Calculated properties

HSE06 on r²SCAN geometries run on amorphous InGaZnO_x (In/Ga/Zn molar ratio 1/3/6), O atom (bonded to 2 Ga and 1 Zn; 2.88 Å from the defect) at an O vacancy holding two H (charge +2; as one H on metal and a hydroxyl; the missing O was bonded to 1 In, 1 Ga and 1 Zn; nearest metals Ga at 2.1 Å, Zn at 2.5 Å, In at 2.7 Å, Zn at 3.3 Å and Ga at 3.5 Å) (remark: such values missed their lab check; a learned potential made the glass) finished: NQCC C_Q for ¹⁷O = 5.31 MHz
PBEsol + transition-state theory with r²SCAN vibrations run on Al adatom on Al-terminated θ-CuAl2(211), bulk-truncated surface, most stable termination (remark: the same calculation in r2SCAN missed its lab check on pure metals' adatoms; this ideal face wouldn't be stable in equilibrium) finished: decimal logarithm of the defect diffusivity in cm²/s for surface migration across [-111] at 300 °C = -9.0, log10 of the surface-layer thickness–diffusivity product for mass transport (δD, cm^3 s^-1), 100 °C, across [-111], at exact stoichiometry = -24.0, log10 of the surface-layer thickness–diffusivity product for mass transport (δD, cm^3 s^-1), 300 °C, across [-111], at exact stoichiometry = -18.5, log10 of the surface-layer thickness–diffusivity product for mass transport (δD, cm^3 s^-1), 400 °C, across [-111], at exact stoichiometry = -17.0
transition-state theory on r²SCAN+rVV10 run on bare TiSi2(001) in the C54 phase, HfCl4 adsorbed on a full inhibitor layer of butanal (bound by butanal → C4H7O* + H*; 3.8 per nm²), less one molecule per cell,, supercell area of 1.57 nm² (remark: not checked against measurements; the inhibitors move aside, over an unknown barrier; the slab has a lower form; with estimated vibrations) finished: Arrhenius Ea for molecular desorption at 250 °C = 1.61 eV, log₁₀ of the Arrhenius prefactor for desorption of the intact molecule, in s⁻¹, at 250 °C = 17.6, log10 of the molecular desorption rate constant in s⁻¹ at 150 °C = -1.6, log10 of the molecular desorption rate constant in s⁻¹ at 250 °C = 2.1, log10 of the molecular desorption rate constant in s⁻¹ at 350 °C = 4.6
r²SCAN+rVV10//rev-vdW-DF2 run on CH3C(C)C(CH3)CO(ads) → CH2C(C)C(CH3)CO(ads) + H(ads) on the Ru(10-15) surface (remark: the same calculation in rev-vdW-DF2 missed its lab check) finished: activation energy (Ea) relative to the adsorbed reactant state = 0.07 eV
transition-state theory on r²SCAN+rVV10 run on amorphous HfO2 with 6.7 OH per nm², 2,2,6,6-tetramethyl-3,5-heptanedione (enol) adsorbed, 2.39 nm² cell, gas at 10 Pa (remark: not checked against measurements; one patch of a glass that a learned potential made) finished: log10 of the fractional coverage of physisorbed or chemisorbed intact molecules in equilibrium with the gas at 250 °C, not counting reactions = 0.0
r²SCAN with half a core hole run on amorphous InGaZnO4, O atom (neighbours Ga at 1.89 Å (which has 4 O), Ga at 2.04 Å (5 O), Zn at 2.08 Å (4 O), Zn at 2.16 Å (4 O); 3.71 Å from the defect) at an O vacancy (charge +2; the missing O was bonded to 1 Ga and 2 Zn; nearest metals Zn at 2.3 Å, Zn at 3.0 Å, Ga at 3.4 Å, Zn at 3.5 Å and Ga at 3.6 Å), spectral broadening 1 eV, measured ZnO peak used as the energy calibration standard (remark: such values missed their lab check; a learned potential made the glass; includes a lasting rearrangement of the glass) finished: onset energy of the oxygen K-edge NEXAFS spectrum at the 0.25 Mb level = 532.33 eV, spectral centroid Ec of the oxygen K-edge absorption in the range 528 to 548 eV = 538.78 eV, O K-edge NEXAFS peak position (1st of 2) = 535.3 eV, absorption peak position E_peak at the O K edge (peak 2 of 2) = 541.2 eV
r²SCAN + Landauer transport run on Σ13 (111) twist grain boundary in fcc Rh (remark: this method missed its lab check) finished: RA product = 0.294 fΩ m², mean reflection coefficient for electrons = 39.3 %, G/A (Landauer) = 1.340 ×10¹⁵ S/m²
r²SCAN+rVV10 run on SiHMe3 adsorbed on bare Ir(111), coverage 0.98 per nm², reacted: split into SiC3H9 (on Ir) and H (on Ir), 1 Si-H bond opened (remark: this method missed its lab check; other products may be lower) finished: reactive chemisorption energy, gas-phase reference (negative = exothermic) = -1.94 eV
LAK on r²SCAN geometries run on amorphous InGaO_x (In/Ga = 1/1), O atom (bonded to 1 In and 2 Ga; 2.56 Å from the defect) at an O vacancy holding one H (charge -1; as H on metal; the missing O was bonded to 3 In; nearest metals In at 1.6 Å, In at 2.1 Å, Ga at 3.1 Å, In at 3.5 Å and In at 3.6 Å) (remark: such values missed their lab check; a learned potential made the glass; it may ionize in a larger cell; metals trap two of the electrons, and in HSE06 such forms are almost never as stable as charge +1) finished: NQCC C_Q for ¹⁷O = 5.94 MHz
r²SCAN + Boltzmann transport with a constant mean free path run on MgNi6Ge6 (P6/mmm, No. 191), r2SCAN-optimized geometry (remark: this method missed its lab check; so anisotropic that a polycrystal's value can lie far from the mean) finished: low-field Hall coefficient R0 for H ∥ a at T = 295 K = -1.59 ×10⁻¹⁰ m³/C, ordinary weak-field Hall coefficient at 295 K with the field along the c axis (negative for electron-like carriers) = -4.90 ×10⁻¹⁰ m³/C, ordinary RH at 295 K (low-field limit, directional average, negative if electron-like) = -2.69 ×10⁻¹⁰ m³/C
LAK on r²SCAN geometries run on amorphous Ga2O3, O atom (bonded to 3 Ga; 3.77 Å from the defect) (the lower in coupling of 2 such) at interstitial H (charge +1; as a hydroxyl; nearest metals Ga at 2.5 Å, Ga at 2.7 Å, Ga at 2.8 Å, Ga at 2.8 Å and Ga at 2.8 Å) (remark: such values missed their lab check; a learned potential made the glass) finished: NQCC C_Q for ¹⁷O = 5.37 MHz
r²SCAN on HSE06 geometries run on β-Si3N4, nitrogen-site antimony, charge +1, spin 1/2, on the N site with 3 Si at a mean 1.74 Å, about Cs symmetry, nucleus: N with 3 Si at 1.75 to 1.76 Å, 2.69 Å from the atom with the most spin, mean of 2 alike (remark: this charge is never the stable one) finished: ¹⁴N quadrupole coupling constant e²qQ/h = -2.04 MHz, Voronoi atomic spin population ρ = 0.125 electrons
ωB97M-V/SMD//B3LYP-D4 run on Ge-H oxidation of the Ge model cluster Ge(GeH3)3-H by HO2⁻(aq), single-step oxidation in 1 M etchant, 3 extra water molecules treated explicitly (remark: this method missed its lab check; probably too high, as this functional overestimates saddles with a long O-O bond) finished: electronic energy of the transition state relative to the separated reactants (Ge-O forms, H-O forms, Ge-H breaks and O-O breaks) = 82.3 kJ/mol
r²SCAN + T-matrix and Boltzmann transport run on c-BP, boron-site beryllium, defects of charge -1 at 1 × 10²⁰ cm⁻³, no scattering by free electrons or holes (remark: this method missed its lab check on dopants that give free carriers) finished: lattice thermal conductivity at 300 K with defect scattering from the mass difference only = 471 W/m-K, LTC at 300 K with the defect modelled solely by changes in interatomic force constants = 342 W/m-K
PBE0-D3(BJ)//ωB97X-D3(BJ) run on dissociative electron capture by PdO to give Pd + O⁻ in the gas phase (remark: not checked against measurements) finished: thermodynamic energy threshold E_thr at 0 K = 1.03 eV
r2SCAN meta-GGA run on Si substituting for Al at the coincidence interface of Al3Sc(111) with Ta-terminated WC-type TaN(0001), 1 solute per 0.87 nm², 1:4 surface unit cell match, twist angle 0°, TaN strain -1.6% and -1.6% (remark: not checked against measurements; an idealized interface, with no sites tried inside the TaN) finished: energy change on moving the solute from a substitutional site in bulk Al3Sc to the most stable segregation site = -0.33 eV
HSE06 hybrid DFT run on P21/c-phase Hf0.75Zr0.25O2 with an uncompensated oxygen-vacancy concentration of 4.69% of oxygen sites, stress-free, Hf24Zr8O61 SQS supercell, one configuration (remark: not checked against measurements) finished: mean static dielectric constant at fixed strain = 17.7, ⟨ε∞⟩ = 4.89, minimum principal value of the static relative permittivity tensor at fixed strain = 14.8, intermediate principal value of the clamped static dielectric tensor = 18.1, highest principal static relative permittivity at constant strain = 20.1
rev-vdW-DF2 run on layer of SiH3 adsorbed on the silicon-terminated (210) face of TiSi (indexed with b < c < a), A = 0.97 nm² (remark: not checked against measurements; at best metastable in rev-vdW-DF2) finished: average formation energy per adsorbate with respect to SiH4 and H2 gases, 7.2 adsorbates/nm² = -0.60 eV
rev-vdW-DF2//r²SCAN+rVV10 run on ZrCl4 adsorption on clean P4_2/mnm TiO2(110), intact molecule, surface coverage 0.87 nm^-2 (remark: not checked against measurements; depends on the slab's thickness; at best metastable, as a reacted form is lower in r2SCAN+rVV10) finished: adsorption energy (negative if bound) = -1.86 eV
r²SCAN+rVV10 run on α-cristobalite SiO2(101) with 4.9 single silanols per nm², reaction O-Si(nPr)(OMe)2* + H2O → O-Si(OH)(OMe)2* + C3H8 (co-reactant's ligand exchange; following O-H* + Si(nPr)(OMe)3 → O-Si(nPr)(OMe)2* + MeOH; the grafted Si is bonded to one O of the surface), 1.63 nm² cell finished: product-state bond length of the newly formed Si–O bond = 1.62 Å
rev-vdW-DF2 run on reaction Ni(iPr-amd)2* → Ni(iPr-amd)* + iPr-amd* on Ni-terminated δ-Ni2Si(100) (axes b < a < c), iPr-amd: N,N'-diisopropylacetamidinate (remark: this method missed its lab check; DFT didn't follow the whole path) finished: activation energy (Ea) relative to the adsorbed reactant state = 0.59 eV, energy of the activated complex relative to the reactant in the gas phase = -2.61 eV
ωB97M-V/SMD//B3LYP-D4 run on second intermediate in the aqueous cleavage of the Si-Si bond of SiH(OH)-SiH2 in the ring SiH(OH)(SiH2)3 (a cluster model of amorphous silicon) by OH⁻, 3 further explicit waters, etchant at 1 mol/L, associative path; at this point: with the bond broken and a new group on the center finished: IAO net charge q(Si) of the central atom = 1.24 e, IAO partial charge of the leaving silicon atom = -0.35 e
r2SCAN meta-GGA run on amorphous InGaO_x (In/Ga = 1/5), O atom (bonded to 3 Ga; 3.22 Å from the defect) at an O vacancy holding one H (charge -1; as H on metal; the missing O was bonded to 1 In and 3 Ga; nearest metals Ga at 1.5 Å, Ga at 2.1 Å, Ga at 2.1 Å, In at 2.3 Å and In at 3.5 Å) (remark: not checked against measurements; a learned potential made the glass; metals trap two of the electrons, and in HSE06 such forms are almost never as stable as charge +1; without the cell's charged background, about 0.2 eV higher per unit of positive charge; with the core hole its sign may differ) finished: initial-state O 1s core-level shift (CLS) from the mean O binding energy in the defect-free film = 0.00 eV, O 1s binding energy shift in the initial-state approximation, relative to the same atom without the defect = -0.34 eV
HSE06 on r²SCAN geometries run on amorphous GaZnO_x (Ga/Zn = 5/1), O atom (bonded to 3 Ga; 2.33 Å from the defect) at interstitial H (charge +1; as a hydroxyl; nearest metals Ga at 2.5 Å, Zn at 2.6 Å, Ga at 2.8 Å, Ga at 3.4 Å and Zn at 3.5 Å) (remark: such values missed their lab check; a learned potential made the glass; includes a lasting rearrangement of the glass) finished: NQCC C_Q for ¹⁷O = 2.98 MHz
ωB97X-D3(BJ) run on gaseous Se(CF3)Cl, name: chloro(trifluoromethyl)selenium finished: stockholder (Hirshfeld) charge on Se = 0.12 e, total Hirshfeld charge of the CF₃ fragment = -0.05 e, stockholder (Hirshfeld) charge on Cl = -0.07 e
DFT (PBEsol) run on S substituting for Si at the coincidence interface of tetragonal MoSi2(110) with Si-terminated 3C-SiC(111), 1 solute per 0.71 nm², 4:9 surface unit cell match, twist angle 0.1°, SiC strain -2% and -2.3% (remark: the same calculation in r2SCAN missed its lab check; an idealized interface, with no sites tried inside the SiC; includes a transfer of charge that parted faces wouldn't have) finished: effect of solute on work of separation, per solute atom, Rice-Wang (positive = cohesion-enhancing, negative = embrittling), SiC-side fracture surface carrying the solute = -1.14 eV
ωB97M-V//ωB97X-D3(BJ) run on gaseous InOBr, name: bromooxoindium finished: cation relaxation energy (E_rearranged − E_neutral geometry) = -0.73 eV, E(anion//anion) − E(anion//neutral) = -1.07 eV
r²SCAN+rVV10 run on HBr/AlN(10-10) (6.5 molecules nm⁻² adsorbed on the clean surface), cell area 0.93 nm² finished: change in vacuum level on surface modification, aligned to the potential in the slab interior = 2.12 eV
r2SCAN meta-GGA run on monoclinic ZrO2 (P2_1/c, No. 14), La_i diffusion, path: the lowest for long-range travel along one line, charge +3 (remark: a rival form or path lies close; not checked against measurements) finished: lowest eigenvalue of the saddle-point elastic dipole tensor relative to the orientation-averaged ground state (positive for lattice expansion) = -13.4 eV, middle principal value of the elastic dipole difference between the transition state and the orientational average of the ground state, positive for expansion = -9.4 eV, largest eigenvalue of ΔPij = Pij(saddle) − ⟨Pij(ground state)⟩ averaged over orientations (positive for lattice expansion) = 1.1 eV
r²SCAN on r²SCAN+rVV10 geometries run on bare TiN(100), intact adsorbed BCl3, coverage 0.86 per nm² finished: work function with the adsorbate present = 3.58 eV
r²SCAN+rVV10//rev-vdW-DF2 run on CH3 adlayer on Al-terminated RuAl(100), A = 1.07 nm² (remark: not checked against measurements) finished: mean adsorption energy per adsorbate at 0.9 per nm² (negative values mean binding) = -2.12 eV, mean adsorption energy per adsorbate at 2.8 per nm² (negative values mean binding) = -2.10 eV, mean adsorption energy per adsorbate at 5.6 per nm² (negative values mean binding) = -2.07 eV, mean adsorption energy per adsorbate at 6.5 per nm² (negative values mean binding) = -2.03 eV, mean adsorption energy per adsorbate at 7.4 per nm² (negative values mean binding) = -1.98 eV, mean adsorption energy per adsorbate at 8.4 per nm² (negative values mean binding) = -1.91 eV
r²SCAN+rVV10 run on a free-standing (0001) film of 6 cation layers cut from wurtzite (P63mc) GaN, 2×2 cell, with 3 × (F⁻ added on the positive face and H⁺ added on the negative face) per 35 Å² cell (remark: not checked against measurements) finished: mean cation–anion bond length in cation layer 1 (numbered from the positively polarized face) = 1.981 Å, mean cation–anion bond length in cation layer 2 (numbered from the positively polarized face) = 1.950 Å, mean cation–anion bond length in cation layer 3 (numbered from the positively polarized face) = 1.948 Å, mean cation–anion bond length in cation layer 4 (numbered from the positively polarized face) = 1.948 Å, mean cation–anion bond length in cation layer 5 (numbered from the positively polarized face) = 1.949 Å, mean cation–anion bond length in cation layer 6 (numbered from the positively polarized face) = 1.937 Å